Calculated properties

Ba3MoS6 (space group P1, #1) by r²SCAN => density 4.10 g/cm³, energy above competing phases 76 meV/atom, cohesive energy 4.64 eV/atom
Sc2AlN3 (space group P-3m1, #164) by r²SCAN => density 4.25 g/cm³, energy above competing phases 138 meV/atom, cohesive energy 6.19 eV/atom
CsLiMgH4 (space group P-6, #174) by r²SCAN => density 2.29 g/cm³, energy above competing phases 39 meV/atom, cohesive energy 2.24 eV/atom
Ta2RuAu (space group Fm-3m) by r²SCAN => density 16.25 g/cm³, energy above competing phases 375 meV/atom, cohesive energy 6.32 eV/atom, states at Fermi level 0.85 per eV per atom
Ta3N2 (space group P321) by r²SCAN => density 15.42 g/cm³, energy above competing phases 60 meV/atom, cohesive energy 7.79 eV/atom, states at Fermi level 0.27 per eV per atom
VMoC (space group Pmn2_1, #31) by r²SCAN => density 7.61 g/cm³, energy above competing phases 38 meV/atom, cohesive energy 6.36 eV/atom, states at Fermi level 0.53 per eV per atom
spinel MnCr2O4 by r2SCAN+U => density 4.91 g/cm³, energy above competing phases -46 meV/atom; vs experimental value: density 4.97 g/cm³ (spinel)
Pt3P7 (space group P21/c) by r2SCAN+rVV10 => density 8.52 g/cm³, energy above competing phases 39 meV/atom, cohesive energy 5.00 eV/atom, states at Fermi level 0.21 per eV per atom
Na2OsF7 (space group C2/m, #12) by r²SCAN => density 3.83 g/cm³, energy above competing phases 106 meV/atom, cohesive energy 4.01 eV/atom
ZnSnS (space group P2_1, #4) by r2SCAN+rVV10 => density 4.91 g/cm³, energy above competing phases 65 meV/atom, cohesive energy 3.33 eV/atom
Ti4Mn (space group P2_13, #198) by r²SCAN => density 4.91 g/cm³, energy above competing phases 56 meV/atom, cohesive energy 4.39 eV/atom, states at Fermi level 1.08 per eV per atom
Cu2CdGeSe2S2 (space group C2, #5) by r²SCAN => density 5.19 g/cm³, energy above competing phases 12 meV/atom, cohesive energy 3.43 eV/atom
MnRhGa (space group P3m1, #156) by r²SCAN => density 9.00 g/cm³, energy above competing phases 25 meV/atom, cohesive energy 4.36 eV/atom, states at Fermi level 0.30 per eV per atom
Ti2Nb3C (space group P-1, #2) by r²SCAN => density 6.87 g/cm³, energy above competing phases 94 meV/atom, cohesive energy 6.33 eV/atom, states at Fermi level 0.84 per eV per atom
Pb5HfO8 (space group P2/m, #10) by r2SCAN+rVV10 => density 8.91 g/cm³, energy above competing phases 17 meV/atom, cohesive energy 4.99 eV/atom
Ba3Bi4 (space group I4/mmm), no spin by r²SCAN => density 7.41 g/cm³, cohesive energy 3.05 eV/atom, states at Fermi level 0.297 per eV per atom